MgVO5P (space group P-1, no. 2) by r2SCAN with spin–orbit coupling -> MAE per unit volume 0.096 MJ/m³, E_MCA 0.053 meV per magnetic atom, magnetic anisotropy field H_K 0.92 T, magnetic hardness parameter κ 1.33, BH_max limit 14 kJ/m³
Rh5Cr2Ge (space group Pbam, no. 55) by r2SCAN with spin–orbit coupling -> MAE per unit volume 0.10 MJ/m³, E_MCA 0.035 meV per magnetic atom, magnetic anisotropy field H_K 0.57 T, magnetic hardness parameter κ 0.78
SnMnSc (space group P-62m, no. 189) by r2SCAN with spin–orbit coupling -> MAE per unit volume 0.26 MJ/m³, E_MCA 0.10 meV per magnetic atom
Pd5CrSe (space group P4/mmm, no. 123) by r2SCAN with spin–orbit coupling -> MAE per unit volume 1.07 MJ/m³, E_MCA 0.74 meV per magnetic atom
C3H7MnNO7 (space group P212121) by r2SCAN with spin–orbit coupling -> MAE per unit volume 0.0019 MJ/m³, E_MCA 0.0024 meV per magnetic atom
CoLaP (space group P63/mmc, no. 194) by r2SCAN with spin–orbit coupling -> MAE per unit volume 0.33 MJ/m³, E_MCA 0.12 meV per magnetic atom
SnFe3Ge2 (space group P6/mmm, no. 191) by r2SCAN with spin–orbit coupling -> MAE per unit volume -1.09 MJ/m³, E_MCA -0.21 meV per magnetic atom
Pt5Ni7 (space group Pmmm, no. 47) by r2SCAN with spin–orbit coupling -> MAE per unit volume 0.33 MJ/m³, E_MCA 0.044 meV per magnetic atom, magnetic anisotropy field H_K 1.3 T, magnetic hardness parameter κ 1.05, BH_max limit 74 kJ/m³